Computed values

At the DFT-r2SCAN level, a neutral Zn-on-Cr antisite in ZnB2CrO6 in R-3 (40-atom cell) shows a mean outward shift of the defect site's first shell of neighbours of 0.124 Å and a largest shift of a host atom of 0.139 Å.
According to DFT-r2SCAN, the point defect Cu_Ti in Ruddlesden-Popper strontium orthotitanate in #139 (1 in 5) has a net spin moment of the cell of 1 μB and a largest spin moment on one atom of 0.372 μB.